Calculations on Al2VSe4 (space group P-3m1, No. 164) with r²SCAN+rVV10 yield an energy of formation of -1.01 eV per atom.
Calculations on FeCN3H6Se2 (space group P-1, No. 2) with r²SCAN+rVV10 yield a volume of 12.7 Å³ per atom.
With r2SCAN meta-GGA, we obtain for beta-MoB2 (space group R-3m) a net moment of 0.00 μB per atom.
With r²SCAN+rVV10, we obtain for Au2O3Se3S (space group P1) a volume of 20.9 Å³ per atom.